DFT results

When ordered Ga0.5Al0.5P0.75As0.25 (P3m1, #156) (at the lattice parameters of Ga2Al2P3Sb) is calculated with GFN1-xTB (tight binding), the lowest optical phonon at the zone centre (negative if imaginary) is 50.99 cm⁻¹. When TiNi2In (Fm-3m) is calculated with DFT-HSE06 (remark: without LO-TO splitting), the highest zone-center phonon frequency is 223 cm⁻¹. We ran DFT-PBEsol on MgCd2Zn3Se6 (P3m1, #156) and found that its lowest optical phonon at the zone centre (negative if imaginary) is 23.59 cm⁻¹. We ran DFT-PBEsol on AgRhCo4Al6 (I4/mmm, #139) and found that its volume is 12.3 Å³ per atom.